{"compound": "SiO2 on fully strained Si0.75Ge0.25(001) (a∥ = a_Si)", "system": "Si dangling bond (backed by two Si and one Ge, a centre of the Pb family) near the interface, 0.9 Å into the Si0.75Ge0.25 from interface 1, total charge 0, reaction: Si-H + H2S → Si-SH + H2", "method": "RPBE", "remark": "one path at one site in one model; the reactants have a lower arrangement; the products have a lower arrangement; not checked against measurements", "reaction energy, ΔE [eV]": 0.04}